GeSb2Se4, sheet; optB88-vdW (remark: doubtful); EA 4.83 eV